First-principles data

Mn3Ge [I4/mmm], neutral Mn vacancy (site 2 of 2), 32-atom cell, Mn-rich; optPBE-vdW (remark: doubtful: it includes the strain energy of another functional's geometry); formation energy E_f 1.0 eV
TiPbO4 [#109], neutral Ti-site vacancy, 24-atom supercell, elemental reference states; SOGGA (remark: doubtful: it includes the strain energy of another functional's geometry); formation energy E_f 15.2 eV